| Formula | System | Method | Remark | Result |
|---|---|---|---|---|
| the gas-phase reaction PtF → Pt + F | - | a collision-limit estimate on PBE0-D3(BJ) | not checked against measurements; spin-orbit coupling is treated only roughly; a ground state's spin is unsure | common logarithm of an upper bound on the high-pressure-limit rate constant in s⁻¹ at 200 °C -16.6; common logarithm of an upper bound on the high-pressure-limit rate constant in s⁻¹ at 300 °C -11.0; common logarithm of an upper bound on the high-pressure-limit rate constant in s⁻¹ at 400 °C -7.1 |
| gas-phase reaction GaH2Br → GaHBr + H | - | a collision-limit estimate on CCSD(T)//PBE0-D3(BJ) | not checked against measurements | common logarithm of an upper bound on the high-pressure-limit rate constant in s⁻¹ at 200 °C -19.6; common logarithm of an upper bound on the high-pressure-limit rate constant in s⁻¹ at 300 °C -13.2; common logarithm of an upper bound on the high-pressure-limit rate constant in s⁻¹ at 400 °C -8.7 |
| the gas-phase reaction Ti(nPr)Cl3 → TiCl3 + nPr | - | a collision-limit estimate on r2SCAN-D4//PBE0-D3(BJ) | not checked against measurements | common logarithm of an upper bound on the high-pressure-limit rate constant in s⁻¹ at 200 °C -4.1; common logarithm of an upper bound on the high-pressure-limit rate constant in s⁻¹ at 300 °C 0.0; common logarithm of an upper bound on the high-pressure-limit rate constant in s⁻¹ at 400 °C 2.9 |
| gas-phase reaction Si(OMe)3(OSiH3) → Si(OMe)3 + OSiH3 | - | a collision-limit estimate on CCSD(T)//PBE0-D3(BJ) | not checked against measurements | common logarithm of an upper bound on the high-pressure-limit rate constant in s⁻¹ at 200 °C -47.5; common logarithm of an upper bound on the high-pressure-limit rate constant in s⁻¹ at 300 °C -35.8; common logarithm of an upper bound on the high-pressure-limit rate constant in s⁻¹ at 400 °C -27.6 |
| gas-phase reaction [Be(NMe2)2]2 → 2 Be(NMe2)2 | - | a collision-limit estimate on CCSD(T)//PBE0-D3(BJ) | not checked against measurements | common logarithm of an upper bound on the high-pressure-limit rate constant in s⁻¹ at 200 °C -5.5; common logarithm of an upper bound on the high-pressure-limit rate constant in s⁻¹ at 300 °C -1.1; common logarithm of an upper bound on the high-pressure-limit rate constant in s⁻¹ at 400 °C 1.9 |
| gas-phase reaction Mo(NtBu)2(OEt)2 → Mo(NtBu)2(OEt) + OEt | - | a collision-limit estimate on ωB97M(2)//PBE0-D3(BJ) | not checked against measurements | common logarithm of an upper bound on the high-pressure-limit rate constant in s⁻¹ at 200 °C -21.4; common logarithm of an upper bound on the high-pressure-limit rate constant in s⁻¹ at 300 °C -13.9; common logarithm of an upper bound on the high-pressure-limit rate constant in s⁻¹ at 400 °C -8.7 |
| gas-phase reaction ZrF3Cl → ZrF3 + Cl | - | a collision-limit estimate on r2SCAN-D4//PBE0-D3(BJ) | not checked against measurements | common logarithm of an upper bound on the high-pressure-limit rate constant in s⁻¹ at 200 °C -38.2; common logarithm of an upper bound on the high-pressure-limit rate constant in s⁻¹ at 300 °C -28.7; common logarithm of an upper bound on the high-pressure-limit rate constant in s⁻¹ at 400 °C -22.0 |
| the gas-phase reaction SnPh4 → SnPh3 + Ph | - | a collision-limit estimate on ωB97M-V//PBE0-D3(BJ) | not checked against measurements | common logarithm of an upper bound on the high-pressure-limit rate constant in s⁻¹ at 200 °C -17.1; common logarithm of an upper bound on the high-pressure-limit rate constant in s⁻¹ at 300 °C -10.5; common logarithm of an upper bound on the high-pressure-limit rate constant in s⁻¹ at 400 °C -6.0 |
| gas-phase reaction MnCp(CO)2(thf) → MnCp(CO)2 + THF | thf: tetrahydrofuran | a collision-limit estimate on ωB97M(2)//PBE0-D3(BJ) | not checked against measurements; far from the other functionals; a ground state's spin is unsure | common logarithm of an upper bound on the high-pressure-limit rate constant in s⁻¹ at 200 °C 2.1; common logarithm of an upper bound on the high-pressure-limit rate constant in s⁻¹ at 300 °C 5.3; common logarithm of an upper bound on the high-pressure-limit rate constant in s⁻¹ at 400 °C 7.5 |
| gas-phase reaction Zn(iPr)Cl → ZnCl + iPr | - | a collision-limit estimate on ωB97M-V//PBE0-D3(BJ) | not checked against measurements | common logarithm of an upper bound on the high-pressure-limit rate constant in s⁻¹ at 200 °C -10.7; common logarithm of an upper bound on the high-pressure-limit rate constant in s⁻¹ at 300 °C -5.5; common logarithm of an upper bound on the high-pressure-limit rate constant in s⁻¹ at 400 °C -1.9 |
| gas-phase reaction W(tBu)Cl5 → WCl5 + tBu | - | a collision-limit estimate on r2SCAN-D4//PBE0-D3(BJ) | not checked against measurements; spin-orbit coupling is treated only roughly; at the collision or kT/h limit | common logarithm of an upper bound on the high-pressure-limit rate constant in s⁻¹ at 200 °C 13.0 |
| gas-phase reaction Zr(tBu)Cl3 → ZrCl3 + tBu | - | a collision-limit estimate on CCSD(T)//PBE0-D3(BJ) | not checked against measurements | common logarithm of an upper bound on the high-pressure-limit rate constant in s⁻¹ at 200 °C -9.3; common logarithm of an upper bound on the high-pressure-limit rate constant in s⁻¹ at 300 °C -4.3; common logarithm of an upper bound on the high-pressure-limit rate constant in s⁻¹ at 400 °C -0.7 |
| gas-phase reaction TiCl3(OMe) → TiCl3 + OMe | - | a collision-limit estimate on CCSD(T)//PBE0-D3(BJ) | not checked against measurements | common logarithm of an upper bound on the high-pressure-limit rate constant in s⁻¹ at 200 °C -26.2; common logarithm of an upper bound on the high-pressure-limit rate constant in s⁻¹ at 300 °C -18.4; common logarithm of an upper bound on the high-pressure-limit rate constant in s⁻¹ at 400 °C -12.9 |
| gas-phase reaction ZrFCl3 → ZrCl3 + F | - | a collision-limit estimate on PBE0-D3(BJ) | not checked against measurements | common logarithm of an upper bound on the high-pressure-limit rate constant in s⁻¹ at 200 °C -51.4; common logarithm of an upper bound on the high-pressure-limit rate constant in s⁻¹ at 300 °C -39.5; common logarithm of an upper bound on the high-pressure-limit rate constant in s⁻¹ at 400 °C -31.1 |
| gas-phase reaction [BaI2]2 → 2 BaI2 | - | a collision-limit estimate on CCSD(T)//PBE0-D3(BJ) | not checked against measurements | common logarithm of an upper bound on the high-pressure-limit rate constant in s⁻¹ at 200 °C -5.0; common logarithm of an upper bound on the high-pressure-limit rate constant in s⁻¹ at 300 °C -0.6; common logarithm of an upper bound on the high-pressure-limit rate constant in s⁻¹ at 400 °C 2.5 |
| gas-phase reaction Sb(iBu)3 → Sb(iBu)2 + iBu | - | a collision-limit estimate on ωB97M-V//PBE0-D3(BJ) | not checked against measurements | common logarithm of an upper bound on the high-pressure-limit rate constant in s⁻¹ at 200 °C -5.6; common logarithm of an upper bound on the high-pressure-limit rate constant in s⁻¹ at 300 °C -0.9; common logarithm of an upper bound on the high-pressure-limit rate constant in s⁻¹ at 400 °C 2.3 |
| gas-phase reaction Cu(acac)(PF3) → Cu(acac) + PF3 | acac: acetylacetonato | a collision-limit estimate on ωB97M-V//PBE0-D3(BJ) | not checked against measurements | common logarithm of an upper bound on the high-pressure-limit rate constant in s⁻¹ at 200 °C 3.5; common logarithm of an upper bound on the high-pressure-limit rate constant in s⁻¹ at 300 °C 6.0; common logarithm of an upper bound on the high-pressure-limit rate constant in s⁻¹ at 400 °C 7.8 |
| the gas-phase reaction SnMe(NH2)3 → SnMe(NH2)2 + NH2 | - | a collision-limit estimate on CCSD(T)//PBE0-D3(BJ) | not checked against measurements | common logarithm of an upper bound on the high-pressure-limit rate constant in s⁻¹ at 200 °C -15.9; common logarithm of an upper bound on the high-pressure-limit rate constant in s⁻¹ at 300 °C -9.9; common logarithm of an upper bound on the high-pressure-limit rate constant in s⁻¹ at 400 °C -5.7 |
| gas-phase reaction CdF2 → CdF + F | - | a collision-limit estimate on ωB97M(2)//PBE0-D3(BJ) | not checked against measurements | common logarithm of an upper bound on the high-pressure-limit rate constant in s⁻¹ at 200 °C -30.0; common logarithm of an upper bound on the high-pressure-limit rate constant in s⁻¹ at 300 °C -21.8; common logarithm of an upper bound on the high-pressure-limit rate constant in s⁻¹ at 400 °C -16.0 |
| gas-phase reaction TiBr → Ti + Br | - | a collision-limit estimate on r2SCAN-D4//PBE0-D3(BJ) | not checked against measurements; a ground state's spin is unsure | common logarithm of an upper bound on the high-pressure-limit rate constant in s⁻¹ at 200 °C -32.8; common logarithm of an upper bound on the high-pressure-limit rate constant in s⁻¹ at 300 °C -24.5; common logarithm of an upper bound on the high-pressure-limit rate constant in s⁻¹ at 400 °C -18.7 |
| gas-phase reaction Cr(CO)5(CNMe) → Cr(CO)4(CNMe) + CO | CNMe: methyl isocyanide | a collision-limit estimate on PBE0-D3(BJ) | not checked against measurements | common logarithm of an upper bound on the high-pressure-limit rate constant in s⁻¹ at 200 °C -0.6; common logarithm of an upper bound on the high-pressure-limit rate constant in s⁻¹ at 300 °C 2.9; common logarithm of an upper bound on the high-pressure-limit rate constant in s⁻¹ at 400 °C 5.4 |
| gas-phase reaction Y(iBu)3 → Y(iBu)2 + iBu | - | a collision-limit estimate on CCSD(T)//PBE0-D3(BJ) | not checked against measurements | common logarithm of an upper bound on the high-pressure-limit rate constant in s⁻¹ at 200 °C -12.0; common logarithm of an upper bound on the high-pressure-limit rate constant in s⁻¹ at 300 °C -6.3; common logarithm of an upper bound on the high-pressure-limit rate constant in s⁻¹ at 400 °C -2.3 |
| gas-phase reaction TaCl4(hmds) → TaCl4 + hmds | hmds: bis(trimethylsilyl)amido | a collision-limit estimate on CCSD(T)//PBE0-D3(BJ) | not checked against measurements | common logarithm of an upper bound on the high-pressure-limit rate constant in s⁻¹ at 200 °C -20.3; common logarithm of an upper bound on the high-pressure-limit rate constant in s⁻¹ at 300 °C -13.0; common logarithm of an upper bound on the high-pressure-limit rate constant in s⁻¹ at 400 °C -7.9 |
| gas-phase reaction La(NiPr2)3 → La(NiPr2)2 + NiPr2 | - | a collision-limit estimate on ωB97M(2)//PBE0-D3(BJ) | not checked against measurements | common logarithm of an upper bound on the high-pressure-limit rate constant in s⁻¹ at 200 °C -18.5; common logarithm of an upper bound on the high-pressure-limit rate constant in s⁻¹ at 300 °C -11.7; common logarithm of an upper bound on the high-pressure-limit rate constant in s⁻¹ at 400 °C -6.9 |